1. BuOH adsorbed on amorphous SiO2 with 2.1 OSiMe3 and 2.1 OH per nm², coverage 0.69 per nm², intact: r2SCAN+rVV10 (remark: distant slab atoms move, so it may depend on the cell's size; one small patch, and a learned potential made the glass; the surface is metastable, as it has a lower form) deformation energy of the substrate 0.19 eV, deformation energy of the adsorbate 0.03 eV, E_int between the deformed adsorbate and surface -1.15 eV, non-local dispersion part of the adsorption energy -0.36 eV
2. WCl5 adsorbed on the clean, buckled-dimer Si(100)-p(2×2) surface, coverage 0.85 per nm², intact: r2SCAN+rVV10 (remark: at best metastable, as a reacted form is lower in r2SCAN+rVV10) deformation energy of the substrate 1.09 eV, deformation energy of the adsorbate 2.14 eV, E_int between the deformed adsorbate and surface -6.40 eV, non-local dispersion part of the adsorption energy -0.55 eV, ZPE change on adsorption 0.02 eV, highest adsorbate harmonic frequency 389 cm⁻¹
3. HfCp(NMe2)3 adsorbed on fluorinated monoclinic HfO2(-111), with 18.3 F per nm², coverage 0.76 per nm², intact: r2SCAN+rVV10 (remark: the surface is metastable, as it has a lower form; a bond of the surface opens) deformation energy of the substrate 2.12 eV, deformation energy of the adsorbate 1.20 eV, E_int between the deformed adsorbate and surface -5.15 eV, non-local dispersion part of the adsorption energy -0.53 eV
4. ZnMe2 adsorbed on bare α-Al2O3(0001), coverage 0.73 per nm², intact: r2SCAN+rVV10 (remark: at best metastable, as a reacted form is lower in r2SCAN+rVV10) deformation energy of the substrate 0.23 eV, deformation energy of the adsorbate 0.10 eV, E_int between the deformed adsorbate and surface -1.13 eV, non-local dispersion part of the adsorption energy -0.17 eV